Calculated properties

- tetragonal CaPtO2 [P4/mmm, #123]: r2SCAN meta-GGA ρ_calc 8.53 g/cm³, energy relative to the most stable decomposition products 247 meV/atom, cohesion energy 5.05 eV atom⁻¹, density of states at the Fermi level 0.34 per eV per atom